Simulation summary

Formula  Symmetry  System  Functional  Remark  Result  experimental value
C4H6ClCuN10  P2/c  electrons as charge carriers  r2SCAN + spin-orbit coupling  The undoped crystal's own electrons and holes change the coefficient by 10 μV/K or more up to 10¹⁸ per cm³ at 300 K, up to 10²⁰ at 600 K and up to 10²¹ at 900 K, and the second set's often at heavier doping and lower temperature too. Those values, of which some even have their sign reversed, hang on the gap, and on giving electrons and holes the same relaxation time. r2SCAN usually makes a gap too narrow. HSE06 gives these bands a gap of 1.34 eV; The electrons are so heavy that they may hop rather than move in bands, which the calculation assumes  absolute Seebeck coefficient S(T = 900 K) at doping level N = 1e+18 cm⁻³ 177 μV K⁻¹; absolute Seebeck coefficient S(T = 900 K) at doping level N = 1e+19 cm⁻³ 171 μV K⁻¹; absolute Seebeck coefficient S(T = 900 K) at doping level N = 1e+20 cm⁻³ 96 μV K⁻¹; absolute Seebeck coefficient S(T = 900 K) at doping level N = 1e+21 cm⁻³ -121 μV K⁻¹  -
Zn2ScSbO6  R3  -  r²SCAN  -  avg. on-site spring constant k of Zn 147 N/m; avg. on-site spring constant k of Sc 241 N/m; avg. on-site spring constant k of Sb 579 N/m; avg. on-site spring constant k of O 215 N/m  -
SrCaGe  Pnma  -  r²SCAN  -  electron Fröhlich parameter αe 0.611; electron polaron binding energy 12 meV; effective mass of the electron polaron 0.31 mₑ; hole Fröhlich coupling constant 0.848; stabilisation energy of the hole polaron 17 meV; average longitudinal optical (LO) phonon energy 20 meV  -
tetragonal Bi4Ti3O12  -  -  r²SCAN  -  calculated Eg 1.98 eV  Bi4Ti3O12 (phase not stated): band gap 3.1 eV